| Crystal | Space group | System | Functional | Remark | Result |
|---|---|---|---|---|---|
| CaLaTa2O6 | Fm-3m | - | MACE-MPA-0 (machine-learned potential) | - | lowest zone-center optical phonon frequency (negative if imaginary) -173.2 cm⁻¹ |
| Cu3Au-type MnNi3 | - | - | PET-OMat-S (machine-learned potential) | - | lowest zone-center optical phonon frequency (negative if imaginary) 211.1 cm⁻¹ |
| orthorhombic KSbO3 (potassium metaantimonate) | Pnma | +2.4% biaxial strain in the (100) plane, other dimensions held | PBE+D3 | doubtful: the gap is so narrow that the bands may be crossed or inverted | calculated smallest direct gap 0.078 eV |
| tetragonal SnSi4C5 | I-4 | - | LDA | - | cell volume per atom 11 A^3/atom |